Calculated properties

Within r²SCAN, a substrate-free layer, 0.39 nm thick, parallel to the (101) plane of SiTa2 (I4/mcm, tetragonal) (6 atomic planes, both surfaces ending in Ta 0.34 Å above the adjacent Si plane as cut) is found to have an optimized spacing between atomic layers 1 and 2 counted from the top surface (negative since the layers have crossed) of -0.092 angstrom, an optimized spacing between layers 2 and 3, counted from the top surface of 0.766 angstrom and an optimized spacing between layers 3 and 4, counted from the top surface of 0.865 angstrom.

A substrate-free layer, 0.69 nm thick, parallel to the (100) plane of AsNb (I41md, tetragonal) (4-atomic-layer slab, ordered O adsorption on the top side at a coverage of 2.4 × 10¹⁴ atoms/cm²) was studied in r²SCAN, where its optimized spacing between layers 1 and 2, counted from the top surface equals 1.674 angstrom, its optimized spacing between layers 2 and 3, counted from the top surface equals 1.824 angstrom and its optimized spacing between layers 3 and 4, counted from the top surface equals 1.630 angstrom.

A substrate-free layer, 5.06 nm thick, parallel to the (110) plane of AlNi (Pm-3m, cubic) (25-layer slab) was studied in r²SCAN, where its optimized spacing between layers 1 and 2, counted from the top surface equals 2.015 angstrom, its optimized spacing between layers 2 and 3, counted from the top surface equals 2.014 angstrom and its optimized spacing between layers 3 and 4, counted from the top surface equals 2.030 angstrom.

Within r²SCAN, a substrate-free layer, 1.84 nm thick, parallel to the (001) plane of PdSi (Pnma, orthorhombic) (24 atomic planes, both surfaces ending in Si 0.73 Å above the adjacent Pd plane as cut) is found to have an optimized spacing between layers 1 and 2, counted from the top surface of 0.716 angstrom, an optimized spacing between layers 2 and 3, counted from the top surface of 0.641 angstrom and an optimized spacing between layers 3 and 4, counted from the top surface of 0.650 angstrom.

A substrate-free layer, 0.84 nm thick, parallel to the (001) plane of NiSi (Pnma, orthorhombic) (12 atomic planes, both surfaces ending in Si 0.59 Å above the adjacent Ni plane as cut) was studied in r²SCAN (remark: magnetic here, unlike the bulk, perhaps spuriously), where its optimized spacing between layers 1 and 2, counted from the top surface equals 0.473 angstrom.

A substrate-free layer, 2.87 nm thick, parallel to the (100) plane of AlSc (Pm-3m, cubic) (17 atomic planes, top and bottom surfaces terminated by aluminum) was studied in r²SCAN, where its optimized spacing between layers 1 and 2, counted from the top surface equals 1.526 angstrom, its optimized spacing between layers 2 and 3, counted from the top surface equals 1.705 angstrom and its optimized spacing between layers 3 and 4, counted from the top surface equals 1.707 angstrom.